Computed values

With r²SCAN, we obtain for CuAgCdSiSe2Te2 (Aem2, no. 39) an electron effective mass of 0.10 m_0.

With PET-OMAD-S (machine-learned potential), we obtain for ScAuGa (P-62m) a Debye characteristic temperature from elastic data of 284.1 K.

Calculations on Mg3SiO (Pm-3m, no. 221) with HSE (remark: doubtful: it includes the strain energy of another functional's geometry) yield a heat of formation of -1.1 eV atom⁻¹.

With GGA-PBEsol, we obtain for W4Ta3ReSn4 (Amm2, no. 38) (on the lattice of W4ReMo3Sn4) a D(E) averaged from about 0.4 eV below to about 0.4 eV above EF of 0.544 states/eV per atom.

With PET-MAD-S 1.6 (machine-learned potential), we obtain for RaSr2PdO5 (Immm) (-0.8% uniaxial strain along [010]) a V/N of 16 Å³ per atom.

With BEEF-vdW, we obtain for K2NaBi (P6_3/mmc, no. 194) (remark: without LO-TO splitting) a highest Γ-point phonon frequency of 170 cm^-1.

With GGA-PBEsol, we obtain for B6As5Sb (Pm, no. 6) a polycrystalline longitudinal sound velocity of 7.306 km/s, a transverse elastic wave velocity in the polycrystal of 4.654 km/s and a Debye characteristic temperature from elastic data of 627.1 K.

Calculations on Ta2MoS4Se2 (P-6m2) (+3% biaxial strain in the (0001) plane, other dimensions held) with r²SCAN+rVV10 yield a D(E) averaged from about 0.2 eV below to about 0.2 eV above EF of 0.596 states/eV per atom, an E_strain of 26.95 meV per atom and an average in-plane normal stress (+ tensile, − compressive) of 6.787 GPa.

With GGA-PBEsol, we obtain for UAl3 (Pm-3m) a net magnetic moment μ of 0.0 μ_B/atom.

With GLLB-SC, we obtain for n-butane (C4H10) (at 4 GPa) an electron effective mass of 1.92 m_0.

Calculations on PtPdPb4 (P4/mmm, no. 123) with r²SCAN yield a heat of formation of -0.2 eV atom⁻¹.

Calculations on Al4NP2As (P3m1, no. 156) (at 7.5 GPa) with MS1 yield a calculated bandgap energy of 0.4 eV.